Calculated properties

| Formula | Case | Functional | Remark | Mean energy of the lowest minority-spin Te p level in the conduction band (above the valence band edge) [eV] | Bottom of the lowest minority-spin Te p level in the conduction band (above the valence band edge) [eV] | Top of the lowest minority-spin Te p level in the conduction band (above the valence band edge) [eV] | Filling of the lowest minority-spin Te p level in the conduction band [%] | Share on Te of the lowest minority-spin Te p level in the conduction band [%] |
|---|---|---|---|---|---|---|---|---|
| β-Ga2O3:Te (C2/m) with [Te] = 1.6×10²¹ cm⁻³ (4.17% of the Ga sites) | neutral dopant in a periodic supercell, site coordinated by 6 O, undoped r2SCAN lattice parameters, Cs site symmetry, without SOC | HSE06 on r²SCAN geometries | not checked against measurements; another form is close in energy, and other methods may prefer it | 5.62 | 5.50 | 5.73 | 0.0 | 45 |